{"compound": "amorphous Ga-Zn-O with Ga:Zn = 1:2", "system": "Zn atom (neighbours O at 1.95, 2.02, 2.03 and 2.06 Å; nearest metal Zn at 3.02 Å; 4.21 Å from the defect) at an O vacancy (charge +1; the missing O was bonded to 1 Ga and 2 Zn; nearest metals Ga at 1.8 Å, Zn at 2.1 Å, Zn at 2.3 Å, Zn at 3.2 Å and Ga at 3.4 Å)", "method": "HSE06 on r2SCAN geometries", "remark": "a learned potential made the glass; it may ionize in a larger cell; this form is never the stable one in HSE06", "N_s↑ − N_s↓ in the atom's PAW sphere [electrons]": 0.008, "p spin population ρ_p inside the atom's PAW sphere [electrons]": 0.004, "d-projected spin population within the atomic PAW sphere [electrons]": 0.000}
{"compound": "Hf0.5Zr0.5O2 in the polar orthorhombic Pca2_1 phase", "system": "(101) epitaxial film, +1% biaxial strain, alloy modeled by one Hf16Zr16O64 SQS", "method": "PBEsol", "remark": "not checked against measurements", "lattice parameter a [angstrom]": 5.244, "lattice parameter b [angstrom]": 5.085, "unit-cell dimension along the c axis [angstrom]": 5.060}
{"compound": "Si(110), with one H on each top Si atom", "system": "etch step (*Si)(*SiH)2SiH + H(g) → (*SiH)2SiH2 + *Si• (H• breaking the Si-Si back bond), 1.25 nm² cell", "method": "HSE06-D3(BJ)//r2SCAN+rVV10", "remark": "not checked against measurements", "product energy relative to the separated reactants [eV]": -0.87}
{"compound": "amorphous Ga-Zn-O with Ga:Zn = 1:5", "system": "Zn atom (neighbours O at 1.88, 1.90 and 2.01 Å; nearest metal Zn at 2.91 Å; 1.97 Å from the defect) at an O vacancy (charge +1; the missing O was bonded to 1 Ga and 2 Zn; nearest metals Ga at 1.8 Å, Zn at 1.9 Å, Zn at 2.0 Å, Zn at 3.2 Å and Ga at 3.2 Å)", "method": "LAK on r2SCAN geometries", "remark": "a learned potential made the glass; this form is never the stable one in HSE06", "N_s↑ − N_s↓ in the atom's PAW sphere [electrons]": 0.009, "p spin population ρ_p inside the atom's PAW sphere [electrons]": 0.025, "d-projected spin population within the atomic PAW sphere [electrons]": 0.015}
{"compound": "out-diffusion of carbon at the (100) face of rhodium", "system": "1.7 C atoms/nm², from the lowest-energy site at a depth of 2.15–4.3 Å to the lowest-energy site within 2.15 Å below the surface", "method": "rev-vdW-DF2", "overall classical barrier height (ZPE excluded) [eV]": 1.75, "ΔE_ZPE (transition state minus initial state) [eV]": -0.01, "rate prefactor ν at 300 °C [s⁻¹]": 7e+12}
{"compound": "amorphous In-Ga-Zn-O (In:Ga:Zn = 10:1:1)", "system": "O atom (bonded to 3 In and 1 Zn; 2.80 Å from the defect) at interstitial H (charge -1; as H on metal; nearest metals Zn at 1.8 Å, In at 2.0 Å, In at 2.1 Å, Zn at 3.2 Å and In at 3.3 Å)", "method": "HSE06 on r2SCAN geometries", "remark": "such values missed their lab check; a learned potential made the glass; usually not the lowest form at this charge", "nuclear quadrupole coupling constant C_Q of ¹⁷O [MHz]": 2.47}
{"compound": "substitutional La_Hf in the a-HfO2-based stack between W(110) electrodes, O excess 6.2 nm⁻²", "system": "distance 2.7 Å to the electrode's outermost atomic plane, interface 1, bonds to 7 O, 8.8×10¹³ cm⁻²", "method": "LAK", "remark": "one site in one model", "electron transfer to the electrode from the defect (QTAIM/Bader), number of electrons": -0.11, "lanthanum Bader charge [e]": 2.12}
{"compound": "a-Si:H with 10 at.% H (H12Si108 model)", "system": "reaction Si-H + H2 → Si-H + H2 of one molecule with one Si-H bond, attack on Si at one representative 1.5 Å bond, its nearest-neighbour distances being 1.50 Å to H and 2.33, 2.35 and 2.48 Å to Si, with the outgoing H attached to 1 Si", "method": "PBE0-D3(BJ) on r2SCAN+rVV10 geometries", "remark": "barely checked against measurements; a learned potential made the glass; other bonds change too; probably about 0.2 eV too low, to judge by coupled cluster on molecules", "reaction barrier measured from the molecule's most stable state beside the bond [eV]": 2.31}
{"compound": "gaseous Os(PF3)4", "method": "ωB97M-V//PBE0-D3(BJ)", "E(triplet) − E(singlet) [kJ mol⁻¹]": 31.6}
{"compound": "ferroelectric o-phase (Pca21) Hf0.5Zr0.5O2 (001) layer between two grounded W (110) contacts", "system": "8 cation planes thick, ordered alloy, bcc W strained to fit the film, abrupt single-domain model, polarization counted from cubic fluorite, with 1/2 O removed for each outermost cation at its top interface, polarized away from the top interface, planes counted from the interface that the polarization points away from", "method": "r2SCAN+rVV10", "remark": "not checked against measurements", "electronic density of states D(E_F) in cation layer 7 [per eV per cation]": 0.0081, "electronic density of states D(E_F) in cation layer 8 [per eV per cation]": 0.21}
{"compound": "amorphous Al2O3 with 7.2×10¹⁴ OH/cm²", "system": "bis(ethylbenzene)molybdenum adsorbed on a full inhibitor layer of butylphosphonic acid (bound by BuPO3H2 + OH* → PC4H10O3* + H2O; 5.4 per nm²), supercell area of 1.11 nm²", "method": "rev-vdW-DF2//r2SCAN+rVV10", "remark": "not checked against measurements; crowded by its periodic images; one patch of a glass that a learned potential made; the reference layer relaxed to a lower form; the slab has a lower form", "adsorption energy for molecular (undissociated) adsorption, negative if favourable [eV]": -0.70}
{"compound": "S absorbed interstitially just under the (111) surface of Al", "system": "energetically most favourable site 2.15–4.3 Å into the slab, at 2.0 S atoms per square nanometre", "method": "rev-vdW-DF2", "remark": "a host atom moved far off its site", "S local vibrational mode (LVM) frequency, lowest of three, host frozen [cm^-1]": 224, "middle of the three vibrational frequencies of S (host atoms fixed) [cm^-1]": 226, "frozen-host frequency of the hardest of the three vibrational modes of the sulfur atom [cm^-1]": 312}